Calculated properties

Q: What does PBEsol+DMFT give for CuO (#131)?
A: The calculated energy band gap is 2.42 eV.

Q: What does PBEsol give for Cs2La2ZnCdTe6 (#38) (remark: without LO-TO splitting)?
A: The highest optical phonon frequency at Γ is 181 cm⁻¹.